| crystal | symmetry | case | theory | remark | formation enthalpy [eV] |
|---|---|---|---|---|---|
| Ta2Pd9Te | P4/mmm | neutral Pd-on-Ta antisite, 24-atom cell, from the pure elements | HSE06 | doubtful: it includes the strain energy of another functional's geometry | 1.2 |
| Y6ScAlN8 | R-3m | neutral Y vacancy (site 1 of 3), 48-atom cell, from the pure elements | TM | doubtful: it includes the strain energy of another functional's geometry | 9.0 |
| Mg3Zn8Al | Cm | neutral Al-on-Zn antisite (site 2 of 4), 36-atom cell, from the pure elements | rev-vdW-DF2 | doubtful: it includes the strain energy of another functional's geometry | 0.3 |
| Ba3Co4Ge4 | I-43m, cubic | neutral cobalt antisite on the germanium site, vs. pure elements, 33 atoms/cell | PBEsol | - | 2.5 |